First-principles data

formula  space group  system  functional  remark  result
amorphous SiO2 with 4.1 F per nm²  -  ligand transfer F* + SOCl2 → Cl* + SOFCl, which hands Cl to a top Si atom (originally bonded to 3 O and 1 F), 1.45 nm² cell  r2SCAN+rVV10  one patch of a glass that a learned potential made; the surface is metastable, as it has a lower form  atomic charge of the reacting Si atom at the transition state from Bader analysis 3.30 e; atomic charge of the reacting F atom at the transition state from Bader analysis -0.71 e; atomic charge of the reacting S atom at the transition state from Bader analysis 1.95 e; atomic charge of the reacting Cl atom at the transition state from Bader analysis -0.61 e
amorphous form of AlF3  -  ligand transfer F* + Zn(C2H5)2 → C2H5* + ZnF(C2H5), which hands C2H5 to a top Al atom (originally bonded to 5 F), in-plane supercell area: 1.39 nm2  HSE06-D3(BJ)//r2SCAN+rVV10  r2SCAN+rVV10 missed its lab check on barriers; a lower path may exist; a more strongly bound state lies off this path; one site of one small amorphous model; the barrier may be largely the molecule's release from another site; the saddle may be that of another motion  overall activation energy with desorption included, taken as the largest climb from any state to a later one 1.61 eV
isolated W adatom on 2 ML of pseudomorphic Pt on Ir(111)  -  -  GGA-PBEsol  not checked against measurements; the added element's arrangement is assumed  hopping diffusion barrier E_hop along the lowest-barrier direction 0.200 eV; E_exch, barrier for swapping with a top-layer atom 1.038 eV
reaction Me-amd* → CH3NC(CH3)NCH2* + H* on Sc/Si-terminated ScSi(010) (axes c < a < b)  -  Me-amd: N,N'-dimethylacetamidinate  harmonic transition-state theory on rev-vdW-DF2  this method missed its lab check on barriers  log10 of the rate constant of the forward reaction in s⁻¹ at 200 °C -0.4; log10 of the rate constant of the forward reaction in s⁻¹ at 300 °C 1.9; log10 of the rate constant of the forward reaction in s⁻¹ at 400 °C 3.6; log10(k_rev/s⁻¹) at 300 °C, per site at unit coverages 5.0
one adsorbed Sn atom on the bare (10-10) surface of GaN  -  -  transition-state theory on HSE06//r2SCAN+rVV10 with r2SCAN+rVV10's prefactor  the same calculation in r2SCAN+rVV10 missed its lab check on barriers; the program warned about an electronic state; assumes that the spin changes freely along the path  adatom hop rate per path along the second-easiest diffusion direction at 25 °C 6.6e-15 s⁻¹; adatom hop rate per path along the second-easiest diffusion direction at 100 °C 1.5e-09 s⁻¹; adatom hop rate per path along the second-easiest diffusion direction at 250 °C 0.0019 s⁻¹; adatom hop rate per path along the second-easiest diffusion direction at 400 °C 4.5 s⁻¹
a-InGaZnO4 model prepared by cooling at 3 K/ps  -  In atom (bonded to 5 O; to 6 O without the defect; 2.00 Å from the defect) at an O vacancy (charge +2; the missing O was bonded to 2 In and 1 Ga; nearest metals In at 2.0 Å, Ga at 2.1 Å, Ga at 2.5 Å, In at 2.7 Å and Ga at 3.3 Å)  LAK on r2SCAN geometries  such values missed their lab check, which had only other elements; a learned potential made the glass  ¹¹⁵In NQCC (C_Q) 321 MHz
bare Cu(111)  -  surface Cu atom (bonded to 9 Cu, and to C of the adsorbate; 0.1 Å above the adsorbate-free surface's top heavy atom; one of 3 alike) beside the adsorbed product of the step Me* → CH2* + H* (earlier: Me is adsorbed alone), coverage 1.14 per nm²  PBEsol ΔSCF on r2SCAN+rVV10 geometries  the product may have lower forms  binding energy of the Cu 2p3/2 photoemission line (zero at the Fermi level, calibrated using one measured line) 932.74 eV; XPS chemical shift of Cu 2p3/2 from the substrate component -0.07 eV
sublimation 1/2 In2(hmds)4Cl2(s) → InC12ClH36N2Si4(g)  -  P-1 molecular crystal with 2 formula units in the primitive unit cell  PBE0-D4//rev-vdW-DF2  the same calculation in rev-vdW-DF2 missed its lab check on differences between like compounds  magnitude of the static lattice energy (vibrations neglected) 126.9 kJ/mol; approximate solid-to-gas enthalpy change at 298 K (static energy change − 2RT) 121.9 kJ/mol
OH-covered monoclinic HfO2(-111) (2.3 terminal OH nm⁻², 2.3 bridging OH nm⁻²)  -  band of the O-H stretch of hydrogen-bonded OH bonded to two Hf (the lower in wavenumber of 2 such; one mode per cell) at the reacting site after the step O-H* + Si2Cl6 → O-Si(SiCl3)Cl2* + HCl (SiCl3 = trichlorosilyl), slab model with a cell area of 1.3 nm²  r2SCAN+rVV10  such values missed their lab check in r2SCAN+rVV10; the product may have lower forms  harmonic normal-mode frequency 3249 cm⁻¹; vibrational wavenumber in the harmonic approximation with hydrogen exchanged for deuterium 2368 cm⁻¹
Cl interface diffusion at the Rh(111) ∥ α-quartz SiO2(0001) CSL interface (O-terminated)  -  13:4 coincidence cell, rotation angle 13.9°, SiO2 strained by -1.5% and -1.5%  RPBE  the same calculation in r2SCAN missed its lab check; an idealized interface; may depend on the cell's width; metastable, as the host can rebuild around the defect  segregation energy from the energetically most favorable site in bulk rhodium (negative if exothermic) -3.30 eV
Ni  Fm-3m, cubic  densely packed step exposing a triangular microfacet (step B) on the (111) facet, obtained from the unreconstructed stepped (331) surface with single-layer steps and 5.0 Å terraces  LDA on rescaled PBEsol geometries  such dipoles came out smaller than the few measured ones  dipole moment per step-edge period μ_step (positive for a work function decrease) 0.150 D
a-GaZnO (Ga:Zn = 1:2)  -  Ga atom (neighbours O at 1.80, 1.87, 1.89 and 1.89 Å; nearest metal Zn at 2.96 Å; 3.85 Å from the defect) at interstitial H (charge +1; as a hydroxyl; nearest metals Zn at 2.4 Å, Zn at 2.5 Å, Ga at 2.6 Å, Zn at 2.7 Å and Ga at 3.4 Å)  HSE06 ΔSCF on r2SCAN geometries  not checked against measurements; a learned potential made the glass; includes a lasting rearrangement of the glass; without the cell's charged background, about 0.2 eV higher per unit of positive charge  Ga 2p binding energy relative to the average for gallium in the defect-free film -0.04 eV
bilayer of WSiGeN4 (N-Si-N-W-N-Ge-N from the bottom) on MoSi2N4 in AbBcBbA AbBcBbA stacking  -  sites labeled bottom to top, uppercase for anions and lowercase for cations, strained to the same lattice parameter  optB86b-vdW  not checked against measurements  relative energy with respect to AbBcBbA BcCaCcB stacking 61.55 meV per unit cell; vdW gap d_vdW (atomic plane to atomic plane) 3.479 Å; potential step ΔV (upper minus lower vacuum) -545.5 mV
HfO4Zr  Pc, monoclinic  interstitial N, total spin moment of 0 μB in the -1 charge state and 1 μB in the -2 charge state  DD-r2SCAN  one charge is never the lowest (negative U); the host also self-traps holes; from an extrapolated curve; such barriers missed their lab check, and real ones can be far lower  Marcus-theory energy barrier to hole capture, initial charge -2 0.15 eV
zinc-blende GaAs  F-43m  Ga on As's site next to N on As's site, charge 0, spin 1, about Cs symmetry, nucleus: As with 4 Ga at 2.45 to 2.47 Å, 4.02 Å from the atom with the most spin, mean of 2 alike, the higher in isotropic coupling's size of 2 such  DD-PBE0 on HSE06 geometries  the ground state is unsure; the isotropic part lacks core polarization  ⁷⁵As isotropic hyperfine coupling constant a_iso 22.0 MHz; ⁷⁵As anisotropic hyperfine constant b (A∥ = a + 2b) 8.87 MHz
Cu(CH3C(O)CHC(CH2)O)* → Cu* + CH3C(O)CHC(CH2)O* on the Al/Cu-terminated θ-CuAl2(101) surface  -  -  RPBE//rev-vdW-DF2  this method puts whole depositions too far uphill  reaction energy at infinite separation of the adsorbed species -0.31 eV